crystal  symmetry  system  theory  remark  result
amorphous Si2N2O with 1.7 NH2, 3.4 OH and 3.4 NH per nm²  -  surface N atom (bonded to 2 H, and to C of the adsorbate; accepting an H bond from O; 0.3 Å below the adsorbate-free surface's top heavy atom) beside reacted MeCHO (turned into C2H6NO (with NH2 from the slab, on Si)), coverage 0.85 per nm²  r2SCAN on r2SCAN+rVV10 geometries  one small patch, and a learned potential made the glass; the surface is metastable, as it has a lower form; other products may be lower  ground-state Bader charge of N -1.19 e; q$_{Bader}$(N) with the core hole (hole charge included) -1.25 e
beta-N$_{4}$Si$_{3}$  -  Cd dopant on a Si site, charge -2  r²SCAN  -  Bader charge on a single N atom at 3.4 Å from the defect centre -2.31 e
hydroxylated α-cristobalite SiO$_{2}$(101) (single silanols, 4.9 OH/nm²)  -  N atom (in Cl3H2MoN; bonded to 2 H and Mo) of the adsorbed product of the step O-MoCl4* + NH3 → O-MoCl3(NH2)* + HCl (earlier: MoCl5 binds at O-H and loses Cl as HCl), coverage 0.61 per nm²  r2SCAN on r2SCAN+rVV10 geometries  the product may have lower forms  ground-state Bader charge of N -1.20 e; q$_{Bader}$(N) with the core hole (hole charge included) -1.24 e; ΔN$_{Bader}$ of the adsorbate (core-hole state minus ground state, overestimates charge transfer) 0.18
clean Cu(111)  -  N atom (in N2; bonded to N, and to Cu of the surface) of reacted N2O (split into N2 (on Cu) and O (on Cu)), coverage 1.14 per nm²  r2SCAN on r2SCAN+rVV10 geometries  other products may be lower  ground-state Bader charge of N -0.40 e; q$_{Bader}$(N) with the core hole (hole charge included) -0.80 e; ΔN$_{Bader}$ of the adsorbate (core-hole state minus ground state, overestimates charge transfer) 0.95
2H-AlN  -  Ge-vacancy pair (Ge$_{Al}$–V$_{Al}$), charge -2  r²SCAN  -  Bader charge on a single N atom at 1.2 Å from the defect centre -2.02 e; Bader charge on a single N atom at 2.1 Å from the defect centre -2.14 e; N Bader charge averaged over 2 atoms located 2.6 Å from the center of the defect -2.34 e; Al Bader charge averaged over 4 atoms located 2.7 Å from the center of the defect 2.41 e; N Bader charge averaged over 2 atoms located 3.0 Å from the center of the defect -2.18 e; Al Bader charge averaged over 2 atoms located 3.4 Å from the center of the defect 2.41 e
bare Ru(0001)  -  N atom (bonded to 2 H, and to 2 Ru of the surface) of intact adsorbed NH2, coverage 0.99 per nm²  r2SCAN on r2SCAN+rVV10 geometries  -  ground-state Bader charge of N -1.16 e; q$_{Bader}$(N) with the core hole (hole charge included) -1.23 e; ΔN$_{Bader}$ of the adsorbate (core-hole state minus ground state, overestimates charge transfer) 0.61
hydroxylated (001) surface of monoclinic HfO$_{2}$ with 7.6 bridging OH groups per nm²  -  N atom (in C9H24HfN3; bonded to 2 C and Hf, and to Hf of the surface) of the adsorbed product of the step O-H* + Hf(NEtMe)4 → O-Hf(NEtMe)3* + HNEtMe, coverage 0.95 per nm²  r2SCAN on r2SCAN+rVV10 geometries  the product may have lower forms  ground-state Bader charge of N -1.29 e; q$_{Bader}$(N) with the core hole (hole charge included) -1.21 e; ΔN$_{Bader}$ of the adsorbate (core-hole state minus ground state, overestimates charge transfer) 0.20
wurtzite GaN  #186  B dopant on a Ga site, charge 0  r²SCAN  -  N Bader charge averaged over 4 atoms located 1.7 Å from the center of the defect -1.73 e; Ga Bader charge averaged over 12 atoms located 3.1 Å from the center of the defect 1.60 e; Bader charge on a single N atom at 3.3 Å from the defect centre -1.61 e
4H-CSi  -  N-vacancy pair (N$_{C}$–V$_{C}$), 4H polytype, charge -1, on the C site with 4 Si at 1.89 Å and the C site with 4 Si at 1.88 to 1.90 Å, atom: N with 3 Si at 1.79 Å, part of the defect  r²SCAN  -  ground-state Bader charge of N -2.26 e
bare (100) face of MgO  -  N atom (in C2H6N; bonded to 2 C, and to Mg of the surface) of the adsorbed product of the step SiMe3(NMe2) → SiMe3* + NMe2*, coverage 0.71 per nm²  r2SCAN on r2SCAN+rVV10 geometries  the product may have lower forms  ground-state Bader charge of N -1.29 e; q$_{Bader}$(N) with the core hole (hole charge included) -1.21 e; ΔN$_{Bader}$ of the adsorbate (core-hole state minus ground state, overestimates charge transfer) 0.13
gaseous (tert-butylimido)tris(diethylamido)niobium (Nb(NtBu)(NEt2)3)  -  N atom (bonded to 2 C and Nb; one of 3 alike), isolated molecule  r2SCAN on r2SCAN+rVV10 geometries  -  ground-state Bader charge of N -1.26 e; q$_{Bader}$(N) with the core hole (hole charge included) -1.19 e; CLS_max − CLS_min for N 1s over like atoms (initial state) 0.27 eV